Calculated properties

DFT-PBEsol gives V4N3(100) surface in I4/mmm (8.1-Å-thick slab) a work function φ of 3.60 eV.

DFT-PBEsol gives neutral antisite Sn on the Al sublattice (SnAl) (4-fold site) in SnAl5Sr2Ba3 in P-6m2 (33-atom cell, chemical potentials of the pure elements) an E_form of -0.51 eV.